Calculated properties

NiAs-type magnesium telluride, +2% equibiaxial strain in (10-10), other strain components zero | BLYP | calculated band gap 0.9 eV [observed: unstrained MgTe (zincblende, F-43m): band gap 3.4 eV (direct, low temperature)]
S4 Si1 Sn2 (P2_1/c, no. 14), uniaxial strain ∥ [010]: +1.5% | HSE06@PBE | calculated band gap 2.6 eV [observed: unstrained S4 Si1 Sn2 (monoclinic, P21/c): band gap 2.0 eV]
Al2 Co1 Ta1 (I4/mmm, no. 139) | PBEsol (remark: not the ground state) | calculated band gap 0.0 eV
Ba1 O6 Pb1 Sn2 (Amm2, no. 38), +0.8% (001) biaxial strain | HSE06@PBE | calculated band gap 2.1 eV
Al2 N3 Y1 (P-3m1, no. 164) | HSE06 | calculated band gap 1.7 eV
Al2 As1 P1 (F-43m, no. 216), cell parameters taken from Ga2PAs | PBE0@PBE | calculated band gap 2.7 eV
GeSi2N4 (P21/m), +0.8% biaxial strain in the (001) plane | HSE06@PBE | calculated band gap 4.9 eV
cesium hexafluorostannate(IV) (Cs2SnF6) (P-3m1, no. 164) | HSE06@PBE | calculated band gap 7.6 eV
Al3 As1 Sb2 (P3m1, no. 156), [0001]–[1-100] shear strain: +4.5% | HSE06@PBE | calculated band gap 1.0 eV
Pd1 S4 Zr1 (P2/m, no. 10) | B3LYP | calculated band gap 1.1 eV
VW2NbS8 (Pmm2), +1% uniaxial strain along [100] | PBE+D3(BJ) | calculated band gap 0.0 eV
S1 Se1 Zn2 (P3m1, no. 156), -4.5% equibiaxial strain in (0001), other strain components zero | MS2 | calculated band gap 1.9 eV
Hf2Ta (P-3m1) | PBE | calculated band gap 0.0 eV
Ba2 Hf1 O6 Ti1 (P4/mmm, no. 123), external pressure of 8 GPa | HSE06 | calculated band gap 3.9 eV [observed: BaHf0.5Ti0.5O3 (alloy, amorphous): optical gap 4.6 eV (film, direct allowed transition fit, spectroscopic ellipsometry)]
Al1 In1 N4 Sc2 (Cm, no. 8), external pressure of 2.5 GPa | PBEsol0 | calculated band gap 3.1 eV
Cd1 In2 O4 Sn1 (P-3m1, no. 164) | LDA (VWN) | calculated band gap 0.0 eV
O6 Os1 Tc1 (P4/mmm, no. 123), uniaxial strain ∥ [001]: +1.5% | PBE | calculated band gap 0.0 eV
ferroelectric LiTaO3 (R3c), -1% uniaxial strain along [11-20] | PBEsol | calculated band gap 3.7 eV [observed: unstrained LiTaO3 (R3c): band gap 4.7 eV]
Mo1 O9 W2 (Cmmm, no. 65) | HSE06@PBE (remark: doubtful: the step to a band edge, which was taken from another method's bands, may not hold here) | calculated band gap 1.8 eV
zinc germanium dinitride (ZnGeN2) (P3m1, no. 156), +0.75% (0001) biaxial strain | LAK | calculated band gap 0.0 eV [observed: unstrained ZnGeN2 (Pna21): band gap 3.4 eV (direct)]
InGaAlAs3 (Imm2), on the lattice of InGaAlP3 | PW91 | calculated band gap 1.2 eV
KMgSb (P4/nmm), -4.5% biaxial strain in the (110) plane | GW (G0W0@PBE) | calculated band gap 2.0 eV
WS2 (P63/mmc), -1.2% biaxial strain in the (0001) plane | HSE06 | calculated band gap 1.4 eV [observed: unstrained WS2 (P63/mmc): band gap 1.4 eV (indirect, bulk)]
Al1 O6 Sm2 Ti1 (P4/mmm, no. 123), external pressure of 4.5 GPa | PBE | calculated band gap 0.0 eV
Bi1 Ni1 Re1 (F-43m, no. 216) | PBEsol | calculated band gap 0.0 eV
O5 Ti1 W1 (Amm2, no. 38), [100]–[010] shear strain: +4.5% | PBEsol | calculated band gap 0.0 eV
Ba1 Br1 K3 Se2 (P4/mmm, no. 123) | LDA | calculated band gap 0.8 eV
As1 In2 N1 (P-4m2, no. 115) | PBEsol | calculated band gap 0.0 eV
zinc-blende GaAs (F-43m) | PBEsol0 | calculated band gap 1.3 eV [observed: band gap 1.43 eV (sphalerite, at Γ)]
TaS2, sheet, +0.8% biaxial strain in its plane | PBE | calculated band gap 0.0 eV
Al1 In1 P2 (R3m, no. 160), cell parameters taken from GaAlP2 | PBEsol | calculated band gap 1.0 eV [observed: Al0.5In0.5P (alloy, F-43m): smallest direct gap 2.61 eV (film, 6e+17 carriers per cm³, p-type cladding layer in laser structure, photoreflectance)]
hafnium orthosilicate (HfSiO4) (P2_1, no. 4) | PBE0 | calculated band gap 7.1 eV [observed: HfSiO4 (amorphous): band gap 6.0 eV]